{"compound": "Cd4HgS5", "space_group": "I-4, tetragonal", "method": "DFT-HSE06", "ΔHf [eV/atom]": -0.6}
{"compound": "ZnSn3S4", "space_group": "R-3m, rhombohedral", "method": "DFT-HSE06", "atomic volume [Å³/atom]": 22}
{"compound": "Fe3TiHfSb2", "space_group": "P1, triclinic", "method": "DFT-r2SCAN", "remark": "doubtful", "CBM effective mass [m_0]": 4.02}
{"compound": "thortveitite (scandium pyrosilicate)", "system": "at a pressure of 10 GPa", "method": "DFT-HSE06", "CBM effective mass [m_0]": 1.69}
{"compound": "Zn2CdMgO4", "space_group": "I-42m, tetragonal", "method": "TM", "remark": "doubtful: it includes the strain energy of another functional's geometry", "ΔHf [eV/atom]": -1.6}
{"compound": "TiWMoCo", "space_group": "Imm2", "system": "on the lattice of TiNbMoCo", "method": "vdW-DF-cx", "density of states within about 0.2 eV of the Fermi energy [states/eV per atom]": 1.083, "average Fermi velocity [10⁵ m/s]": 2.978, "spin polarization near the Fermi level [%]": 9.24, "maximum site-projected spin moment [μ_B]": 1.021}
{"compound": "Ta3ZrC3Si", "space_group": "R3m, rhombohedral", "method": "DFT-r2SCAN", "ΔHf [eV/atom]": -0.7}
{"compound": "HgAgKS2", "space_group": "C2/m, monoclinic", "system": "+1.5% equibiaxial strain in (010)", "method": "DFT-PBEsol", "calculated energy band gap [eV]": 0.3}
{"compound": "IrMo", "space_group": "Pm-3m, cubic", "method": "TPSS", "density of states within about 0.2 eV of the Fermi energy [states/eV per atom]": 1.952, "average Fermi velocity [10⁵ m/s]": 3.921}
{"compound": "CrPbF6", "space_group": "Fm-3m, cubic", "method": "SCAN+rVV10", "density of states within about 0.2 eV of the Fermi energy [states/eV per atom]": 1.004, "spin polarization near the Fermi level [%]": 100, "maximum site-projected spin moment [μ_B]": 1.990}
{"compound": "C8H14O4", "space_group": "P1, triclinic", "system": "at a pressure of 1 GPa", "method": "MN12-SX", "calculated energy band gap [eV]": 6.9}
{"compound": "YRu3AlP", "space_group": "P-6m2", "method": "DFT-PBEsol", "calculated energy band gap [eV]": 0.0}